With DFT-HSE06, we obtain for Cr replacing Al (CrAl) in AlN (charge -1, spin 2, about C3v symmetry, nucleus: Al with 4 N at 1.88 to 1.90 Å, 5.36 Å from the atom with the most spin, mean of 6 alike) (remark: the isotropic part lacks core polarization) a principal ²⁷Al hyperfine value (smallest in size) of 0.14 MHz, a principal ²⁷Al hyperfine value (middle in size) of 0.16 MHz and a principal ²⁷Al hyperfine value (largest in size) of 0.57 MHz.
With DFT-HSE06, we obtain for the vacancy-Hf pair (VAl–HfAl) in theta-Al₂O₃ (charge -1, spin 1/2, on the Al site with 4 O at a mean 1.77 Å and the Al site with 6 O at a mean 1.93 Å, about Cs symmetry, nucleus: Al with 4 O at 1.75 to 1.79 Å, 4.33 Å from the atom with the most spin, mean of 2 alike) (remark: the isotropic part lacks core polarization) a principal ²⁷Al hyperfine value (smallest in size) of 0.39 MHz, a principal ²⁷Al hyperfine value (middle in size) of 0.44 MHz and a principal ²⁷Al hyperfine value (largest in size) of 1.49 MHz.